First-principles data

Task: estimate the DFT (r2SCAN) result for Fe₂BrF₅ (No. 123).
Answer: ΔHf -2.3 eV/atom

Q: What does r2SCAN+rVV10 give for sodium cobalt selenide (Na₂CoSe₂) (No. 72)?
A: The ΔHf is -0.9 eV/atom.

Q: What does r2SCAN+U give for lithium manganese oxide (LiMn₃O₆) (No. 11)?
A: The ΔHf is -1.9 eV/atom.

Task: estimate the DFT (r2SCAN) result for barium chromium vanadium fluoride (BaCrVF₇) (No. 5).
Answer: ΔHf -3.5 eV/atom

Task: estimate the r2SCAN+rVV10 result for lead mercury chloride (Pb₂HgCl₆) (No. 26).
Answer: ΔHf -1.2 eV/atom

Task: estimate the hybrid DFT (HSE06) result for HgHfF6 (P-31c).
Answer: ΔHf -3.0 eV/atom

Q: What does DFT (r2SCAN) give for L21 MnCoGa₂?
A: The ΔHf is -0.1 eV/atom.

Task: estimate the r2SCAN+U result for Ag2FeO4 (Fddd).
Answer: ΔHf -0.6 eV/atom

Task: estimate the r2SCAN+rVV10 result for RbCuF4 (Cmcm).
Answer: ΔHf -2.2 eV/atom

Task: estimate the hybrid DFT (HSE06) result for Sb₂Si₂O₇ (No. 44).
Answer: ΔHf -2.1 eV/atom

Q: What does DFT (r2SCAN) give for barium niobium oxide (Ba₄Nb₄O₁₁) (No. 123)?
A: The ΔHf is -3.0 eV/atom.

Task: estimate the DFT (r2SCAN) result for calcium manganese arsenide (CaMnAs₂) (No. 44).
Answer: ΔHf -0.9 eV/atom

Q: What does r2SCANh give for dolomite-type barium titanium borate?
A: The ΔHf is -3.1 eV/atom.

Experiment gives CrO3 (orthorhombic, Ama2) a formation enthalpy of -589.5 kJ/mol (298 K).
Q: What does DFT (r2SCAN) give for CrO3 (Ama2) (no spin)?
A: The ΔHf is -1.6 eV/atom.

Task: estimate the r2SCAN+U result for strontium chromium oxide (Sr₃Cr₂O₈) (No. 5).
Answer: ΔHf -2.7 eV/atom

Task: estimate the DFT (r2SCAN) result for intermetallic ScMnNi₄ (No. 186).
Answer: ΔHf -0.4 eV/atom